Calculated properties

When N on P's site next to O on P's site in zinc-blende GaP in F-43m (charge 0, spin 1/2, about Cs symmetry, nucleus: P with 4 Ga at 2.35 to 2.43 Å, 2.43 Å from the atom with the most spin, mean of 2 alike) is calculated with HSE06 (remark: the isotropic part lacks core polarization), the isotropic ³¹P hyperfine coupling constant is 145 MHz and the axial hyperfine parameter b of phosphorus-31 (with A∥ = a + 2b) is 20.6 MHz.